First-principles data

Within TASK, V_Ga near the SiO₂/GaN(11̄00) interface (6.3 Å into the GaN from interface 1, site bonded to 4 N) (remark: one site in one model; the same calculation in HSE06 missed its lab check) is found to have a transition level above valence band of GaN (0/-1) of 0.93 eV, a transition level above valence band of GaN (-1/-2) of 1.35 eV and a transition level above valence band of GaN (-2/-3) of 1.87 eV.
(V_O + S) near the interface of GaN(0001) with overlying Al₂O₃ (0.8 Å into amorphous Al₂O₃ from interface 1 (Ga face, (0001), of GaN)) was studied in DFT-HSE06 (remark: one site in one model; a metastable level; includes a wider rearrangement of the stack; this method missed its lab check), where its transition level above valence band of GaN (+2/+1) equals 1.33 eV.
Within DFT-HSE06, near-interfacial nitrogen vacancy in the HfO₂/GaN(0001) system (d = 1.5 Å from interface 1 into GaN, (0001) Ga-face of GaN abutting HfO₂, NN: 4 Ga) (remark: one site in one model; one charge is only metastable; the defect moves or rebonds away from this site; includes a wider rearrangement of the stack; this method missed its lab check) is found to have a transition level above valence band of GaN (+1/0) of 4.71 eV, a transition level below conduction band of GaN (+1/0) of -1.50 eV, a transition level above valence band of amorphous HfO2 (+1/0) of 5.77 eV, a transition level below conduction band of amorphous HfO2 (+1/0) of -0.22 eV, a transition level above valence band of GaN (+1/-1) of 3.67 eV and a transition level below conduction band of GaN (+1/-1) of -0.46 eV.
an N vacancy with added F near the interface of Al2SiO5 on GaN(0001) (0.8 Å into the GaN from interface 2, the N face, (000-1), of GaN against Al2SiO5) was studied in DFT-HSE06 (remark: one site in one model; one charge is only metastable; includes a wider rearrangement of the stack; this method missed its lab check), where its transition level above valence band of GaN (+2/+1) equals 3.64 eV.
Within TASK, an Al vacancy in the interfacial region of pseudomorphic Al₀.₂₅Ga₀.₇₅N on GaN(0001) (6.1 Å into the Al₀.₂₅Ga₀.₇₅N from interface 2, the N-face (0001̄) of GaN against Al₀.₂₅Ga₀.₇₅N, site bonded to 4 N) (remark: one site in one model; one charge is only metastable; the defect moves or rebonds away from this site; a broken-symmetry spin state; the same calculation in HSE06 missed its lab check) is found to have a transition level above valence band of GaN (+2/+1) of -0.38 eV.
Within HISS, an N vacancy near the interface of Si3N4 on the polar faces of GaN (2.2 Å into the amorphous Si3N4 from interface 2, the N face, (000-1), of GaN against Si3N4, at a site bonded to 3 Si) (remark: one site in one model; a nearby site is lower; a lower state of another sort isn't counted; its rebonding leaves an atom further out short of a bond; not converged with the cell's size; the same calculation in HSE06 missed its lab check) is found to have a transition level above valence band of GaN (+3/+1) of 1.83 eV.